DFT results

Compound & Symmetry & System & experiment & Functional & ΔE$_{f}$ [eV per atom] \\
\hline
Ti3HSiO & Cmcm & - & - & r²SCAN & -1.4 \\
CuCd$_{2}$GaSe$_{4}$ & Pmn2$_{1}$ & - & - & r²SCAN & -0.7 \\
Nb$_{3}$Te & P4/nmm & - & - & r²SCAN & -0.2 \\
HfIr$_{2}$ & I4$_{1}$/amd & - & - & GGA-PBEsol & -0.8 \\
Y$_{8}$Si$_{11}$N & Imm2 & non-spin-polarized & - & r²SCAN & -0.7 \\
Rb$_{2}$PbO$_{3}$ & Cmc2$_{1}$ & - & - & HSE06+D3 & -1.3 \\
Ca$_{12}$Bi$_{7}$InGe$_{12}$O$_{48}$ & R$\bar{3}$ & - & - & r2SCANh & -2.2 \\
Sr$_{22}$Nb$_{10}$O$_{47}$ & P1 & - & - & r²SCAN & -3.1 \\
La$_{24}$LuGa$_{7}$O$_{48}$ & Cm & - & - & r2SCANh & -3.4 \\
La8Sc7SbO24 & P1 & no spin & - & HSE06 & -3.5 \\
ZrCoGa$_{5}$ & P4/mmm & - & - & GGA-PBEsol & -0.5 \\
SrSn$_{3}$Se$_{4}$ & R$\bar{3}$m & - & - & r²SCAN & -0.9 \\
Hg$_{2}$Ga(BC$_{4}$N$_{4}$)$_{3}$(CN)$_{4}$ & P3m1 & - & - & HSE06+D3 & 0.4 \\
HfPd$_{5}$ & Cmmm & - & - & r²SCAN & -0.6 \\
PdZnIn & Pnma & - & - & r²SCAN & -0.4 \\
Cs$_{2}$TaI$_{6}$ & Fm$\bar{3}$m & - & - & r2SCAN+rVV10 & -1.1 \\
HfTaN & P4/nmm & - & - & GGA-PBEsol & -1.2 \\
zinc tin antimonide & I$\bar{4}$2d & - & - & HSEsol & -0.1 \\
NaAlPo2 & I4/mcm & - & - & r2SCAN+rVV10 & -0.6 \\
gallium(II) oxide & Imm2 & - & - & HSE06 & -1.6 \\
AgBiF4 & P4/mmm & - & - & r2SCAN0 & -2.2 \\
Ga$_{2}$TeS$_{2}$ & Cc & - & - & r2SCAN+rVV10 & -0.6 \\
CdZn$_{2}$Te$_{3}$ & Imm2 & - & - & r²SCAN & -0.6 \\
YHTe & P$\bar{6}$m2 & - & - & r²SCAN & -1.3 \\
Cu3Au-type HfPt$_{3}$ & - & - & HfPt3 (P63/mmc): formation enthalpy = -513 kJ/mol (298 K) & r²SCAN & -1.1 \\
Ti4Al & Imma & - & - & GGA-PBEsol & -0.2 \\
LiSr$_{2}$Fe$_{2}$N$_{3}$ & C2/c & - & - & r²SCAN & -0.7 \\
Ca$_{3}$Pd$_{6}$Bi$_{5}$ & Immm & - & - & r²SCAN & -0.6 \\
Ba$_{2}$AuScO$_{4}$ & P4/mmm & - & - & r²SCAN & -2.8 \\
titanium tritelluride & P2$_{1}$/m & - & - & r2SCAN+rVV10 & -0.6 \\
CuGe12Si17P2 & P1 & no spin & - & r²SCAN & 0.0 \\
rhombohedral OsTh$_{2}$I & R-3m & - & - & r2SCAN+rVV10 & -0.8 \\